At the PBEsol level, NaLi3H8N4 (space group C2) shows a calculated band gap of 2.59 eV.
According to optB88-vdW, hexagonal Nb5C6 (space group #193) (in the Nb5N6 lattice) has a density of states within about 0.4 eV of the Fermi level of 0.389 states/eV per atom.
According to PBEsol, rhombohedral ZrHf4CN4 (space group #160) has a formation energy of -1.81 eV per atom.
According to GFN1-xTB (tight binding), rhombohedral SiGe (space group #160) has a volume of 23.1 Å³ per atom.